DFT results

With HSEsol, we obtain for zinc diphosphate in No. 14 a theoretical E<sub>g</sub> of 5.86 eV.